First-principles data

At the DFT (r2SCAN) level, Bi₂Sb₂SeTe₅ (Imm2) (remark: doubtful: the cell and its end members may not have kept one structure) shows an alloy formation enthalpy from the Imm2 parent compounds Sb₄SeTe₅ and Bi₄SeTe₅ of -2.709 meV/atom.
At the DFT-PBEsol level, BiSb₃SeTe₅ (Imm2) (remark: doubtful: the cell and its end members may not have kept one structure) shows an alloy formation enthalpy from the Imm2 parent compounds Sb₄SeTe₅ and Bi₄SeTe₅ of 0.328 meV/atom.